Simulation summary

Formula  Space group  Case  Theory  Calculated lowest direct bandgap [eV]
AsCl₂Br  P1  external pressure of 8 GPa  HSE06+D3  2.121